Experiment gives As2Cd (I4122) a = 7.95, c = 4.67 Å (powder, X-ray diffraction) and a density of 5.64 g/cm³ (tetragonal). Calculations on As2Cd (space group I4122) with HSE yield a lattice constant a of 8.063 Å, a lattice constant c of 4.706 Å, a density of 5.694 g/cm³, a mean distance to the nearest neighbour of 2.532 Å, a shortest distance from As to its first shell of neighbours of 2.434 Å and a longest distance from As to its first shell of neighbours of 2.727 Å.

Calculations on TaTiMn4 (space group F-43m) with AM05 yield a density of states within about 0.2 eV of the Fermi level of 1.450 states/eV per atom, a spin polarisation near the Fermi level of -1.74 % and a largest spin moment on one atom of 0.502 μB.